DFT results

tetragonal ScNbMoGa [P4mm, #99] / LDA / cell volume per atom 17 Å³/atom
monoclinic HfZrSe2Te2 [P2/m, #10] / BEEF-vdW / E_f -1.1 eV/atom